Within DFT-PBEsol, the (100) surface of Sc2Cr2CSi2 [C2/m] (4.2 Å film) is found to have a surface energy per unit area of 2.81 J m⁻².
Within DFT-HSE06, GaNi2Hf2 [P4/mbm] is found to have an average DOS within approximately ±0.2 eV of the Fermi level of 0.455 states/eV per atom.
Al substituting for Ni in PdNiZn5 [P4/mmm] (1 in 4) was studied in DFT-HSE06, where its average DOS within approximately ±0.4 eV of the Fermi level equals 0.268 states/eV per atom.
Within SOGGA, ZnCuRhHf(110) [F-43m] (10.9 Å thin film) is found to have an average DOS within approximately ±0.2 eV of the Fermi level of 0.695 states/eV per atom.
Sc4GeAsTe2 [P2/m] was studied in DFT-r2SCAN, where its average DOS within approximately ±0.4 eV of the Fermi level equals 0.342 states/eV per atom.
Within HSE12+SOC, In on the Ti site in L10 AlTi (1 of 16 replaced) is found to have an average DOS within approximately ±0.4 eV of the Fermi level of 0.482 states/eV per atom.
Within DFT-HSE06, the (110) surface of Zr6C3O2 [C2/m] (14.1 Å film) is found to have a calculated E_gap of 0.00 eV.
Within N12, AlGaNiRu [Pmmm] is found to have an average DOS within approximately ±0.4 eV of the Fermi level of 0.329 states/eV per atom, a shear modulus (VRH average) of 94.46 GPa, an aggregate Young's modulus Y (VRH) of 245.0 GPa and a VRH Poisson's ratio of 0.297.